Computed values

Within LC-ωPBE-D3(BJ)/SMD//B3LYP-D4, the aqueous cleavage of the Si-O bond of SiF-O at a corner of the cube Si8O12, whose other corners bear H (a cluster model of SiO2) by water (3 additional explicit water molecules, pure water, associative mechanism) (remark: this method missed its lab check) is found to have a free energy of activation ΔG_act (25 °C, max. rise from reactants or any prior minimum) of 60.3 kJ mol⁻¹ and a decadic logarithm of the Eyring–Polanyi rate per bond in s⁻¹ at 25 °C in neat water of 2.2.
Within LC-ωPBE-D3(BJ)/SMD//B3LYP-D4, the cleavage of the Si–Cl bond in Si(OH)₃-Cl by aqueous HF (associative alternative to the lowest reaction path identified, at 1 M etchant with 3 more explicit waters) (remark: this method missed its lab check) is found to have a free energy of activation ΔG_act (25 °C, max. rise from reactants or any prior minimum) of 52.2 kJ mol⁻¹.
the aqueous cleavage of the Hf-O bond of Hf(OH)3-OHf(OH)3 (a cluster model of HfO2) by HO2⁻ (keeping its O-O bond) (3 further explicit waters, etchant at 1 mol/L, a path on which the metal first binds the new group) was studied in LC-ωPBE-D3(BJ)/SMD//B3LYP-D4 (remark: this method missed its lab check; the metal has fewer neighbors than in many solids, so may react far more easily than its film; the metal may hold too few waters; ωB97M-V's barriers on metals are below measured ones; forms with a further bridge, which can be much lower, were left out), where its free energy of activation ΔG_act (25 °C, max. rise from reactants or any prior minimum) equals 61.5 kJ mol⁻¹ and its log10 k (Eyring, per bond, k in s⁻¹, 25 °C, 1 M etchant) equals 2.0.
hydrolytic Si–Si cleavage by solvent water at a Si(OH)F-Si edge position of the H-passivated Si10 cage mimicking Si(100) (direct reaction in pure water with 3 more waters included explicitly, no intermediate adduct) was studied in LC-ωPBE-D3(BJ)/SMD//B3LYP-D4 (remark: this method missed its lab check), where its free energy of activation ΔG_act (25 °C, max. rise from reactants or any prior minimum) equals 89.3 kJ mol⁻¹ and its decadic logarithm of the Eyring–Polanyi rate per bond in s⁻¹ at 25 °C in neat water equals -2.8.
Si-Si bond cleavage in Si(OH)₃-SiH₃ (a cluster model of silicon) by HF in aqueous solution (microsolvated by 3 extra waters, 1 mol/L etchant, associative route) was studied in r2SCAN-D4/SMD//B3LYP-D4 (remark: this method missed its lab check), where its free energy of activation ΔG_act (25 °C, max. rise from reactants or any prior minimum) equals 67.6 kJ mol⁻¹ and its log10 k (Eyring, per bond, k in s⁻¹, 25 °C, 1 M etchant) equals 0.9.
Within LC-ωPBE-D3(BJ)/SMD//B3LYP-D4, HCl-induced splitting of Ga(OH)₂(H₂O)-OGa(OH)₂(H₂O) (Ga₂O₃ model cluster) at its Ga–O bond under aqueous conditions (3 additional explicit water molecules, 1 M preassociated etchant, incoming ligand binds to the metal first) (remark: this method missed its lab check; the metal has fewer neighbors than in many solids, so may react far more easily than its film; the metal may hold too few waters; ωB97M-V's barriers on metals are below measured ones; forms with a further bridge, which can be much lower, were left out) is found to have a free energy of activation ΔG_act (25 °C, max. rise from reactants or any prior minimum) of 30.2 kJ mol⁻¹ and a log10 k (Eyring, per bond, k in s⁻¹, 25 °C, 1 M preassociated etchant) of 7.5.
Within ωB97M-V/C-PCM//B3LYP-D4, F⁻-induced Si–N bond scission in SiF₃-N(SiH₃)₂ (a cluster representing silicon nitride) in water (microsolvated by 3 extra waters, 1 mol/L etchant, associative route) (remark: this method missed its lab check; ωB97M-V's Si-N barriers are far below those from measured etch rates) is found to have a free energy of activation ΔG_act (25 °C, max. rise from reactants or any prior minimum) of 60.2 kJ mol⁻¹ and a log10 k (Eyring, per bond, k in s⁻¹, 25 °C, 1 M etchant) of 2.3.
Within PBE0-D3(BJ)/SMD//B3LYP-D4, the aqueous cleavage of the Si-C bond of Si(OSiH3)(OH)2-CH3 (a cluster model of a low-k organosilicate) by HF2⁻ (3 further explicit waters, etchant at 1 mol/L, associative path) (remark: this method missed its lab check) is found to have a free energy of activation ΔG_act (25 °C, max. rise from reactants or any prior minimum) of 158.3 kJ mol⁻¹ and a log10 k (Eyring, per bond, k in s⁻¹, 25 °C, 1 M etchant) of -14.9.